DFT results

Task: estimate the DFT-PBEsol result for the In2Se3 monolayer (α-In2Se3 type) (εxx = εyy = -2%, geometry optimized from a polar structure, bottom metal CN = 4, top metal CN = 6) (remark: not checked against measurements; another form is lower than the polar one).
Answer: absolute VBM position (referenced to the vacuum above) -6.196 eV and CBM energy referenced to the top-surface vacuum level -5.367 eV

Task: estimate the HSE06 on r2SCAN+rVV10 geometries result for an AbC-AbC-stacked parallel PtS2 bilayer (registry given bottom first, anions in caps) (remark: not checked against measurements).
Answer: VBM energy at 0.23 of the way from Γ to K, with the vacuum level above the slab set to zero -6.351 eV, VBM weight on layer 1 from the bottom 50 %, VBM weight on layer 2 from the bottom 50 %, CB minimum w.r.t. the vacuum above the top surface (k at 0.50 of Γ→M) -4.552 eV, proportion of the conduction-band-edge state localised in layer 1 from the bottom 50 % and proportion of the conduction-band-edge state localised in layer 2 from the bottom 50 %

Task: estimate the optB86b-vdW result for a 5-layer-thick WSe2 nanosheet stacked in the order AbA, CaC, AbA, CaC, AbA (registry given bottom first, anions in caps) (remark: not checked against measurements).
Answer: absolute VBM position (referenced to the vacuum above) -5.075 eV and CBM energy referenced to the top-surface vacuum level -3.987 eV

Q: What does DFT (LDA) give for a bilayer of WSSe (Se-W-S from the bottom) on MoSSe (Se-Mo-S from the bottom) in AbA BaB stacking (stacking notation starts at the bottom, capitals mark anions, common in-plane lattice imposed on the layers) (remark: not checked against measurements)?
A: The absolute VBM position (referenced to the vacuum above) is -5.932 eV and the CBM energy referenced to the top-surface vacuum level is -5.098 eV.

Q: What does optB86b-vdW give for single-layer GaS capped with an antiparallel PtS2 monolayer in the AbbA CbA arrangement (stacking notation starts at the bottom, capitals mark anions, common in-plane lattice imposed on the layers) (remark: not checked against measurements)?
A: The absolute VBM position (referenced to the vacuum above) is -6.178 eV and the CBM energy referenced to the top-surface vacuum level is -4.746 eV.

Q: What does rev-vdW-DF2 with spin-orbit coupling give for an antiparallel bilayer of SnSe2 in AbC AcB stacking (under a vertical pressure of 1 GPa, sites lettered from the bottom, anions in capitals) (remark: not checked against measurements)?
A: The energy of the valence band top at the Gamma point measured from the vacuum level above is -6.022 eV, the VBM weight on layer 1 from the bottom is 65 %, the VBM weight on layer 2 from the bottom is 35 %, the CBM at M vs. vacuum (top surface) is -5.505 eV, the proportion of the conduction-band-edge state localised in layer 1 from the bottom is 32 % and the proportion of the conduction-band-edge state localised in layer 2 from the bottom is 68 %.

Task: estimate the DFT-r2SCAN result for α-In2Se3-like monolayer In2S3 (εxx = εyy = +2%, geometry optimized from a polar structure, bottom metal CN = 4, top metal CN = 6) (remark: not checked against measurements).
Answer: absolute VBM position (referenced to the vacuum above) -7.467 eV and CBM energy referenced to the top-surface vacuum level -5.961 eV

Q: What does r2SCAN+rVV10 give for an AbC AbC-stacked parallel PtSe2-on-HfSe2 heterobilayer (stacking notation starts at the bottom, capitals mark anions, common in-plane lattice imposed on the layers) (remark: not checked against measurements)?
A: The VBM energy at 0.24 of the way from Γ to K, with the vacuum level above the slab set to zero is -5.860 eV, the VBM weight on layer 1 from the bottom is 24 %, the VBM weight on layer 2 from the bottom is 76 %, the CBM at M vs. vacuum (top surface) is -5.080 eV, the proportion of the conduction-band-edge state localised in layer 1 from the bottom is 99 % and the proportion of the conduction-band-edge state localised in layer 2 from the bottom is 1 %.